DFT results

Within PBE+D4, As-site Se (Se_As) in Ga4AsBi3 (Amm2, orthorhombic) (1 of 4 replaced) is found to have a density of states within about 0.4 eV of the Fermi level of 0.171 states/eV per atom. Si-site As (As_Si) (next to 3 Hf, 2 Si and 4 Ti) in ordered Hf0.5Ti0.5Si (Pmn21, orthorhombic) (1 of 16 replaced) was studied in DFT (PBEsol), where its density of states within about 0.4 eV of the Fermi level equals 0.352 states/eV per atom. BaGe3 (P63/mmc, hexagonal) was studied in DFT (PBE), where its density of states within about 0.4 eV of the Fermi level equals 0.309 states/eV per atom. Vanadium-site W (W_V) (5-fold site) in AlVC2 (P3m1, trigonal) (+2% biaxial strain in the (0001) plane (indexed on the ordered cell), 1 in 8) was studied in DFT (PBE), where its density of states within about 0.4 eV of the Fermi level equals 0.352 states/eV per atom. Within DFT (r2SCAN), Ni-site Zn (Zn_Ni) in CoNiSi2 (Pmn21, orthorhombic) (25% Zn doping) is found to have a density of states within about 0.4 eV of the Fermi level of 0.306 states/eV per atom. Within DFT (PBE), Lu8Te (P-62m, hexagonal) is found to have a density of states within about 0.4 eV of the Fermi level of 1.046 states/eV per atom. Within DFT (PBEsol), neutral antisite Co on the Pt sublattice (Co_Pt) in RuCo2PtAl4 (Cmmm, orthorhombic) (-1.5% biaxial strain in the (001) plane ({100} in the parent tetragonal cell), 32-atom supercell) is found to have a density of states within about 0.4 eV of the Fermi level of 0.375 states/eV per atom. TiAs (P63/mmc, hexagonal) was studied in DFT (PBEsol), where its density of states within about 0.4 eV of the Fermi level equals 0.539 states/eV per atom. ZrV2 (I41/amd, tetragonal) ((001) biaxial strain, ε∥ = -1.2%) was studied in vdW-DF2, where its density of states within about 0.4 eV of the Fermi level equals 1.843 states/eV per atom. Within DFT (r2SCAN), N-site O (O_N) in Zr3CN2 (I4/mmm, tetragonal) (25% O doping) is found to have a density of states within about 0.4 eV of the Fermi level of 0.270 states/eV per atom. Fe2AlO4 spinel (Fd-3m, cubic) was studied in DFT (PBE), where its density of states within about 0.4 eV of the Fermi level equals 0.375 states/eV per atom, its spin polarisation near the Fermi level equals -90.07 % and its largest spin moment on one atom equals 3.973 μB. Within DFT (LDA), Ir7Pt (Cmmm) is found to have a density of states within about 0.4 eV of the Fermi level of 1.054 states/eV per atom.